monoclinic hafnium oxide (P21/c), substitutional manganese impurity at the hafnium site, charge -1, spin 2, about C1 symmetry, nucleus: Hf with 7 O at 2.04 to 2.27 Å, 3.3 Å from the atom with the most spin; DD-PBE0 on HSE06 geometries (remark: hardly checked against measurements for such a metal; the isotropic part lacks core polarization); A_iso(¹⁷⁷Hf): 2.59 MHz; dipolar ¹⁷⁷Hf hyperfine coupling constant T (A∥ = a_iso + 2T): 0.20 MHz